First-principles data

| compound | space group | case | functional | remark | result |
|---|---|---|---|---|---|
| TiC | Fm-3m | Y on Ti's site | r2SCAN meta-GGA | - | Bader charge of Y 1.70 e; magnetic moment of Y 0 μB; relaxation volume 10.9 Å³; shortest Y-C distance 2.29 Å |
| nitridated SiO₂ on Si₀.₇₅Ge₀.₂₅(110) strained to Si | - | Si dangling bond (backed by three O) (charge +1; 5.7 Å into the amorphous SiO2 from the interface; nearest its centre are Si at 0.0 Å, O at 1.5 Å and O at 1.5 Å) in a stack | PBEsol on HSE06 geometries | atoms' shifts narrowly missed their lab check; one small model of the interface | initial-state Si 2p binding-energy shift caused by the defect (one atom 0.0 Å from the defect's centre) 2.98 eV; initial-state O 1s binding-energy shift caused by the defect (one atom 1.5 Å from the defect's centre, the 3rd highest in value of 3 sorts there) 2.15 eV; initial-state O 1s binding-energy shift caused by the defect (one atom 1.5 Å from the defect's centre, the 2nd highest in value of 3 sorts there) 2.24 eV; initial-state O 1s binding-energy shift caused by the defect (one atom 1.5 Å from the defect's centre, the highest in value of 3 sorts there) 2.33 eV; initial-state Si 2p binding-energy shift caused by the defect (mean over 2 atoms 3.1 Å from the defect's centre, the lower in value of 2 sorts there) 1.08 eV; initial-state Si 2p binding-energy shift caused by the defect (one atom 3.1 Å from the defect's centre, the higher in value of 2 sorts there) 1.16 eV |
| In-Ga-Zn oxide (amorphous, 2:1:3 metal atomic ratio) | - | O atom (bonded to 1 In, 1 Ga and 2 Zn; 3.16 Å from the defect) at an O vacancy with two H 3.6 and 3.9 Å away (charge +2; as one H on metal and a hydroxyl; the missing O was bonded to 1 In and 3 Zn; the metals nearest to the vacant site are Zn at 1.7 Å, Zn at 2.2 Å, Zn at 2.2 Å, In at 2.5 Å and Zn at 3.0 Å) | r2SCAN meta-GGA | not checked against measurements; a learned potential made the glass; without the cell's charged background, about 0.2 eV higher per unit of positive charge; with the core hole its sign may differ | initial-state O 1s binding-energy shift (relative to its element's mean in the defect-free film) 0.59 eV; initial-state O 1s binding-energy shift (relative to the same atom without the defect) 0.38 eV |
| anatase titanium dioxide | - | vanadium dopant on a titanium site, total magnetization (μB): 0 for q = +1, 1 for q = 0 | HISS + one-dimensional multiphonon theory with HSE06 coupling | the carrier changes its orbital on the way; from an extrapolated curve; such values missed their lab check badly, and real capture can be far faster | direct multiphonon capture cross-section at 300 K (electron capture at charge +1) 9.9e-17 cm² |
| a-SiO₂ with 4.1 surface OH sites per nm² | - | band of the bend of CH bonded to two C and Hf (the 6th highest in wavenumber of 6 such; 3 modes per cell) at the reacting site after the step O-H* + (O)2Hf(C5H5)(NMe2)* → (O)3Hf(C5H5)* + HNMe2 (earlier: HfCp(NMe2)3 binds at O-H and loses NMe2 as HNMe2, then the grafted group loses NMe2 as HNMe2 to another O-H), supercell cross-section 1.5 nm² | rev-vdW-DF2 | not checked against measurements; one small patch, and a learned potential made the glass; the product may have lower forms | infrared intensity (per cell, field normal to the surface) 110 km/mol |
| dissociation of adsorbed N₂H₄ into adsorbed NH₂NH and H on CH₃-precovered Ru(0001) (5.9 CH₃ per nm²) | - | cell cross-section 1.02 nm^2 | rev-vdW-DF2 | - | N-H distance in the transition state (breaking bond) 1.46 Å; magnitude of the transition state's imaginary frequency (rigid slab) 1242 cm-1; net Bader charge on the adsorbate in the transition state -0.19 e; zero-point correction to the forward barrier -0.25 eV |
| the gas-phase abstraction Ru(PhEt)(chd) + F → Ru(cyclo[CH2CHCHCHCHCH])(PhEt) + HF | - | PhEt: ethylbenzene, chd: 1,3-cyclohexadiene | transition-state theory with Eckart tunneling on PW6B95-D3(BJ)//ωB97X-D3(BJ) | not checked against measurements; in ωB97M-V at 300 °C it's limited by collisions, so only an upper bound; overstated, as the saddle lies below the reactants | log10 of the rate constant in cm³ molecule⁻¹ s⁻¹ (100 °C, high-pressure limit) -9.3; log10 of the rate constant in cm³ molecule⁻¹ s⁻¹ (200 °C, high-pressure limit) -9.2; log10 of the rate constant in cm³ molecule⁻¹ s⁻¹ (300 °C, high-pressure limit) -9.2; log10 of the rate constant in cm³ molecule⁻¹ s⁻¹ (400 °C, high-pressure limit) -9.2 |
| Rh(cod)(Cp)* + O* → Rh(cyclo-CCH₂CH₂CHCHCH₂CH₂CH)(Cp)* + OH* step on Rh(100) | - | cod: 1,5-cyclooctadiene | rev-vdW-DF2 | this method puts whole depositions too far uphill; an adsorbate's ring lies on the surface, and has nearly left its metal | reaction energy (each species adsorbed separately) -2.08 eV |
| supported 2-atom Ni cluster on hydroxylated m-HfO₂(1̄11) bearing 2.3 terminal and 2.3 bridging OH groups per square nanometre | - | minimum-energy configuration found, non-reacted with the surface | rev-vdW-DF2 | the same calculation in r2SCAN+rVV10 missed its lab check; a cluster changed between flat and heaped in this method; the heaped form may be barely stable, or a saddle | binding energy per atom against isolated adatoms (positive if bound) -0.24 eV; energy to detach one atom as an isolated adatom -0.48 eV; energy per atom relative to the bulk metal 2.13 eV |
| the reaction cyclo[CH(SiH)CHCHCHCH]* → cyclo[CH(Si)CHCHCHCH]* + H* on Mo/Si-terminated tetragonal MoSi2(110) | - | - | harmonic transition-state theory on RPBE//rev-vdW-DF2 | - | log10 of the forward rate constant in s⁻¹ (200 °C) 9.3; log10 of the forward rate constant in s⁻¹ (300 °C) 10.2; log10 of the forward rate constant in s⁻¹ (400 °C) 10.8; log10 of the backward rate constant in s⁻¹ (300 °C, per site at unit coverages) 9.1 |
| amorphous Ga-Zn-O with Ga:Zn = 1:2 | - | O atom (bonded to 1 Ga and 3 Zn at 1.92 to 2.09 Å), quenched, defect-free, sample ID 3 | r2SCAN with semicore states | such values missed their lab check; a learned potential made the glass | quadrupole coupling C_Q of ¹⁷O -3.68 MHz |
| an extra Sn atom in amorphous Ni50Zr50 | - | relaxed from the largest voids, mean over sites | PBEsol on r2SCAN geometries | the same calculation in r2SCAN missed its lab check; a learned potential made the glass; some hops end in hardly any well; single hops understate the barrier to diffusion | barrier of the easiest single hop 1.06 eV |
| perovskite superlattice with SrTiO₃ and SrZrO₃ layered parallel to the (001) plane | - | 1+3 cation planes per period, relaxed, P1c1, axes of the pseudocubic cell with a ≤ b | DFT-LDA | the same calculation in r2SCAN+rVV10 missed its lab check; the cell is polar, so this may be a frozen ferroelectric's response; omits the quantum motion that keeps real SrTiO3 non-polar | soft-mode frequency along a 150 cm-1; soft-mode frequency along b 150 cm-1; soft-mode frequency along c 87 cm-1; soft-mode share of the ionic permittivity along a 0.06; soft-mode share of the ionic permittivity along b 0.06; soft-mode share of the ionic permittivity along c 0.11 |
| Ge atom occupying an Ta site in amorphous Ir₄₅Ta₅₅ | - | avg. over sites | RPBE on r2SCAN geometries | not checked against measurements; a learned potential made the glass; only 2 sites gave a value | substitution energy (against bulk Ge and bulk Ta) 0.10 eV |
| aqueous In(OH)₂(H₂O)-PH₂ + HF reaction (In–P cleavage, InP cluster model) | - | with 3 extra explicit water molecules and 1 M etchant, route where the new group first attaches to the metal | ωB97M-V/C-PCM//B3LYP-D4 | this method missed its lab check; includes the metal's uptake of water; the metal may hold too few waters | Gibbs energy of the product complex relative to the separated reactants (25 °C) -16.0 kJ/mol |
| alpha-alumina | R3̄c | rhodium interstitial, charge +2, spin 1/2, about Ci symmetry, nucleus: O with 4 Al at 1.88 to 2.08 Å and 1 Rh at 2.16 Å, 2.16 Å from the atom with the most spin, mean of 2 alike | PBEsol on HSE06 geometries | - | isotropic ¹⁷O hyperfine coupling a -81.8 MHz; axial ¹⁷O hyperfine coupling b (A∥ = a + 2b) -21.8 MHz; quadrupole coupling eQVzz/h of ¹⁷O 1.88 MHz; net spin on the atom (in its Voronoi cell) 0.132 electrons |